Computed values

| formula | space group | system | experiment | functional | remark | result |
|---|---|---|---|---|---|---|
| AuAg2Te2 | C2/m | - | - | WC | - | density of states within about 0.2 eV of the Fermi energy 0.292 states/eV per atom |
| triclinic Pb2CaO5 | P-1, triclinic | - | - | SevenNet-0 (machine-learned potential) | - | lowest optical phonon frequency at Γ (imaginary shown as negative) 64.23 cm⁻¹ |
| tetragonal Mg2Ca6CN | P4/mmm, tetragonal | pressure: 0.5 GPa | - | HSE06 | - | calculated bandgap 0.00 eV |
| orthorhombic Co6Hf3B3Si2Ge | Fmm2, orthorhombic | (001) in-plane biaxial strain of -0.75% | - | r²SCAN | - | cell volume per atom 11.6 Å³ per atom |
| LiCdSeH | R-3m | - | - | HSE06 | - | formation energy -0.52 eV atom⁻¹ |
| monoclinic WPO4F | C2/c, monoclinic | (001) in-plane biaxial strain of +1% | - | PBEsol | - | cell volume per atom 13.6 Å³ per atom |
| trigonal Hg8NbMn3 | P3m1, trigonal | pressure: 10 GPa | - | SOGGA | - | magnetic moment 0.81 μ_B/atom |
| In3Ag2Co2Sb3 | P3m1 | - | - | LDA | doubtful: it includes the strain energy of another functional's geometry | formation energy 0.00 eV atom⁻¹ |
| hexagonal YbTlS2 | P6_3/mmc, hexagonal | - | - | PBEsol | - | ε(0) 23.0 |
| trigonal Mo2AgLuO8 | P-3m1, trigonal | pressure: 15 GPa | - | PBEsol | - | CBM effective mass 1.40 m₀ |
| triclinic C18H12N4 | P-1, triclinic | (001) in-plane biaxial strain of +3% | - | optB86b-vdW | - | calculated bandgap 1.72 eV |
| tetragonal Ga2NbV2 | P4/mbm, tetragonal | ε_[110] = -0.8%, uniaxial | - | r2SCAN+SOC | - | density of states within about 0.2 eV of the Fermi energy 0.470 states/eV per atom |
| Mg2ZrTiO6 | R3 | +3% biaxial strain in the (11-20) plane | - | r²SCAN | - | cell volume per atom 11.2 Å³ per atom |
| orthorhombic MoP2 | Cmc2_1, orthorhombic | ε_[100] = +0.75%, uniaxial | - | PBEsol | - | density of states within about 0.2 eV of the Fermi energy 0.170 states/eV per atom; strain energy Es 0.684 meV/atom; uniaxial tensile stress (negative in compression) 2.042 GPa |
| monoclinic C8H4N2Se2 | P2_1/c, monoclinic | pressure: 1.5 GPa | - | r2SCAN+D3(BJ) | without LO-TO splitting | highest Γ-point phonon frequency 3226 cm⁻¹ |
| orthorhombic Nb2TiZr3Ge4 | Amm2, orthorhombic | - | - | r²SCAN | - | density 7.380 g/cm³; mean nearest-neighbor separation 2.632 Å; a 3.722 Å; lattice constant b 9.881 Å; length of lattice vector c 9.765 Å; average distance from the Nb site to its 4 nearest neighbors 2.725 Å |
| CdZnSnO4 | Pmma | -3% uniaxial strain along [001] | - | r²SCAN | - | strain energy Es 4.523 meV/atom; uniaxial tensile stress (negative in compression) -3.498 GPa |
| cubic Bi4Li3La3 | I-43d, cubic | - | - | r²SCAN | - | formation energy -0.90 eV atom⁻¹ |
| Cu2In3Bi | Fmm2 | - | - | PBEsol | without LO-TO splitting | highest Γ-point phonon frequency 149 cm⁻¹ |
| cubic K2TeCl6 | Fm-3m, cubic | lattice parameters set to Rb2TeCl6 values | - | PBEsol | - | lowest optical phonon frequency at Γ (imaginary shown as negative) -43.66 cm⁻¹; average high-frequency dielectric constant 3.340; isotropically averaged refractive index n(λ → ∞) 1.827; optical birefringence (extraordinary minus ordinary) 0.000 |
| CuAu-ordered InGaP2 | P-4m2 | -2.4% biaxial strain in the (001) plane | unstrained Ga0.5In0.5P (alloy, F-43m): band gap 1.92 eV (298 K, totally disordered alloy, near 1:1 Ga:In) | PBEsol | - | calculated lowest direct band-gap energy E_dir 0.985 eV |
| monoclinic C13H10N4O5 | C2, monoclinic | pressure: 1 GPa | - | r2SCAN+D3(BJ) | - | calculated lowest direct band-gap energy E_dir 2.023 eV |
| tetragonal Rh2CrAg | P4/mmm, tetragonal | - | - | r²SCAN | doubtful: a missing or small moment may come from starting with too little spin, or none | density 10.81 g/cm³; a 2.707 Å; length of lattice vector c 7.663 Å |
| monoclinic Nb2TaSi3Ge3 | C2, monoclinic | - | - | r2SCAN+SOC | - | density of states within about 0.2 eV of the Fermi energy 0.364 states/eV per atom |